r²SCAN+rVV10 gives La3GeTe2 (space group Immm) a shear modulus of 34 GPa and a Young's modulus (Y) of 85 GPa. r²SCAN gives K3Al2As3 (space group P21/m) a shear modulus of 10 GPa and a Young's modulus (Y) of 26 GPa. r²SCAN predicts that TiV7 (space group R-3m) has a shear modulus of 38 GPa and a Young's modulus (Y) of 103 GPa. r²SCAN predicts that cubic perovskite CsAuCl3 has a shear modulus of 16 GPa and a Young's modulus (Y) of 44 GPa.